First-principles data

Compound & System & Theory & Remark & Removal energy (at the easiest site found, with any ligands taken from the surface) [eV] \\
\hline
Si$_{0.5}$Ge$_{0.5}$(100)-(2×1), one H on each dimer atom, with 6.5 H nm⁻² subsequently substituted by I & removal of one surface atom as GeI(g), 1.23 nm² cell & HSE06//r2SCAN+rVV10 & not checked against measurements; an upper bound; one random arrangement of the alloy & 4.50 \\
initially clean TiN(100) after O-for-N substitution at 11.2 nm⁻² & removal of one surface atom as TiO2(g), 0.71 nm² cell & r2SCAN+rVV10 & not checked against measurements; an upper bound; the slab may be too thin & 8.87 \\
Ge(100)-p(2×2) + 12.5 H/nm², adsorbed on the bare buckled-dimer surface & removal of one surface atom as GeH2(g), 1.28 nm² cell & r2SCAN+rVV10 & not checked against measurements; a rebuilt layer, which a real surface needn't reach; an upper bound & 2.30 \\
fluorinated α-Al2O3(0001), with 15.3 bridging F per nm², after adsorbing 4.4 HF per nm² & removal of one surface atom as AlF3(g), 1.37 nm² cell & RPBE//r2SCAN+rVV10 & not checked against measurements; a rebuilt layer, which a real surface needn't reach; an upper bound & 1.91 \\
Si(100)-p(2×2) + 1.7 HBr/nm², adsorbed on the bare buckled-dimer surface & removal of one surface atom as SiBr2(g), 1.18 nm² cell & HSE06//r2SCAN+rVV10 & not checked against measurements; an upper bound & 5.52 \\
4H-SiC(0001), with one H on each top Si atom, after replacing 3.1 H per nm² by F & removal of one surface atom as SiF(g), 0.98 nm² cell & RPBE//r2SCAN+rVV10 & not checked against measurements; an upper bound; on the hexagonally stacked one of this polytype's two terraces & 8.50 \\
initially bare Al(111), after adsorbing 10.9 N per nm² & removal of one surface atom as Al(g), 0.83 nm² cell & RPBE//r2SCAN+rVV10 & not checked against measurements; a rebuilt layer, which a real surface needn't reach; an upper bound & 4.10 \\
initially unpassivated copper (100) surface with bromine adsorbed to an areal density of 3.9 atoms/nm² & removal of one surface atom as CuBr2(g), 1.01 nm² cell & RPBE//r2SCAN+rVV10 & not checked against measurements; an upper bound & 3.18 \\